First-principles data

## HfS2Se2V in Cm, free-standing 2D crystal, 1-layer
rVV10 results
density of states within about 0.2 eV of the Fermi energy: 0.424 states/eV per atom
spin polarization near the Fermi level: 80.29 %
highest spin moment of any atom: 1.168 μ_B

## Ag2AlBa (10-10) surface in P63/mmc, thickness t = 4.0 Å
HSE06 hybrid DFT results
density of states within about 0.2 eV of the Fermi energy: 0.687 states/eV per atom

## B11 TiAu in P4/nmm, (100) surface, 8.3 Å film
HISS results
density of states within about 0.2 eV of the Fermi energy: 0.638 states/eV per atom

## CuGaPt2 (100) surface in I4/mmm, thickness t = 9.9 Å
HSE06 hybrid DFT results
remark: doubtful
density of states within about 0.2 eV of the Fermi energy: 0.251 states/eV per atom

## InSnSe3 in P-1, (001) surface, 14.4 Å film
optPBE-vdW results
density of states within about 0.2 eV of the Fermi energy: 0.292 states/eV per atom

## AgCuGe2La (100) surface in I-4m2, thickness t = 6.4 Å
r2SCAN meta-GGA results
remark: doubtful
density of states within about 0.2 eV of the Fermi energy: 0.447 states/eV per atom

## Ti4FeZn in P4/mmm, (110) surface, 6.2 Å film
DFT-LDA results
density of states within about 0.2 eV of the Fermi energy: 1.369 states/eV per atom
spin polarization near the Fermi level: 8.13 %
highest spin moment of any atom: 0.219 μ_B

## Ni3Ta (0001) surface in R-3m, thickness t = 12.8 Å
DFT (PBEsol) results
density of states within about 0.2 eV of the Fermi energy: 0.428 states/eV per atom

## B2CRh2Th (100) surface in I4/mmm, thickness t = 5.8 Å
DFT (PBEsol) results
density of states within about 0.2 eV of the Fermi energy: 0.576 states/eV per atom

## Au2PdSn6 (100) surface in C2/m, thickness t = 10.1 Å
vdW-DF-cx results
remark: doubtful
density of states within about 0.2 eV of the Fermi energy: 0.555 states/eV per atom

## GaSc3Zn2 in P-3m1
LDA (VWN) results
density of states within about 0.2 eV of the Fermi energy: 0.822 states/eV per atom

## Al2WZn (100) surface in I-4m2, thickness t = 7.4 Å
DFT-LDA results
density of states within about 0.2 eV of the Fermi energy: 0.480 states/eV per atom

## Al4AuPd in P4/mmm
optB88-vdW results
density of states within about 0.2 eV of the Fermi energy: 0.349 states/eV per atom

## InTi5 (010) surface in Amm2, thickness t = 4.4 Å
r2SCAN+D3(BJ) results
density of states within about 0.2 eV of the Fermi energy: 1.341 states/eV per atom

## AsPtSr (11-20) surface in P-6m2, thickness t = 10.6 Å
r2SCAN meta-GGA results
density of states within about 0.2 eV of the Fermi energy: 0.447 states/eV per atom

## CdGe2Na6 (010) surface in C2/m, thickness t = 5.2 Å
r2SCAN meta-GGA results
density of states within about 0.2 eV of the Fermi energy: 0.212 states/eV per atom